Calculated properties

Within PBEsol, rhombohedral ScInN2 in R-3m is found to have a formation energy from the elements of -0.96 eV atom⁻¹.